Computed values

r²SCAN+rVV10 gives CsRbKAuPb3Sn (Pc) a calculated direct band gap of 0.95 eV.
diffusion Monte Carlo on cohesion (with LDA's fixed nodes) gives SiNI (Pca21) a cohesive energy E_coh from diffusion quantum Monte Carlo of 4.50 eV atom⁻¹.
DFT-r2SCAN predicts that hexagonal perovskite Ba3LaRu2O9 has a ΔHf of -2.46 eV atom⁻¹.
DFT-r2SCAN predicts that intermetallic Co3Pt (P-6m2) has an average volume per atom of 12.2 A^3/atom.
DFT-HSE06 gives GaAl(AsO4)2 (P21/m) an average volume per atom of 11.0 A^3/atom.
DFT-r2SCAN gives silver indium telluride (AgInTe2) (P-4m2) a total magnetic moment per atom of 0.00 μ_B/atom.
r²SCAN+rVV10 gives lanthanum yttrium sulfide (La2YS5) (P21/m) (NM calculation) an average volume per atom of 23.8 A^3/atom.
r²SCAN+rVV10 predicts that yttrium manganese telluride (Y2Mn2Te5) (Cm) has a calculated direct band gap of 1.02 eV.